Computed values

Task: estimate the r²SCAN result for the boron-hydrogen pair (B_Ga–H_i) in wurtzite GaN (P63mc) (charge +1, Cs symmetry, local vibrational mode: the 7th highest of 13) (remark: may lie within the host's longitudinal optical band).
Answer: fraction of the mode's kinetic energy localized on the defect's B atom 0.54, fraction of the mode's kinetic energy on an N atom 1.52 Å from the defect's B (largest fraction among 3 such atoms) 0.10, mode kinetic energy fraction on N at 1.52 Å from the defect B atom (2nd highest value among 3 such neighbors) 0.10, fraction of the mode's kinetic energy on an N atom 1.52 Å from the defect's B (3rd largest fraction among 3 such atoms) 0.09 and tilt of the defect B atom's oscillation direction away from the c-axis 74 degrees

Task: estimate the r²SCAN result for the germanium-nitrogen pair (Ge_Si–N_i) in diamond cubic Si (Fd-3m) (charge -1, C1 symmetry, local vibrational mode: the 2nd highest of 2).
Answer: greater of the fractional contributions to the mode kinetic energy from the 2 Si neighbours 1.64 Å away from the N of the defect 0.40, mode KE fraction on one Si at 1.64 Å from defect N (lower of 2 values) 0.40 and fraction of the mode's kinetic energy localized on the defect's N atom 0.19